Calculated properties

Q: What does r2SCAN give for a neutral Sc vacancy (next to 3 Ag, 1 Cu, 4 Pt and 6 Sc) in Sc4Pt2AgCu (space group R-3m) (32-atom cell, from the pure elements)?
A: The formation energy is 2.2 eV.